DFT results

According to r2SCAN+rVV10, the short-circuited W(110)/Pca2_1-Hf0.5Zr0.5O2(001)/W(110) heterostructure (8 cation planes thick, ordered alloy, bcc W strained to fit the film, abrupt single-domain model, polarization counted from cubic fluorite, with 1 O removed for each outermost cation at its top interface, polarized toward the top interface) (remark: not checked against measurements; includes any change in the interface's reconstruction) has an O extraction energy from the stoichiometric interface (μO from O2 at 0 K, no correction applied) of 4.93 eV per O removed. According to r2SCAN+rVV10, a shorted capacitor of polar (Pca21) Hf0.5Zr0.5O2 (001) between Si-ended CoSi2(001) electrodes (8 cation planes thick, ordered alloy, fluorite-type CoSi2 strained to fit the film, abrupt single-domain model, polarization counted from cubic fluorite, with 1 O removed for each outermost cation at its top interface, polarized away from the top interface) (remark: not checked against measurements; the electrode is strained by up to 5.1%; includes any change in the interface's reconstruction) has an O extraction energy from the stoichiometric interface (μO from O2 at 0 K, no correction applied) of 4.01 eV per O removed.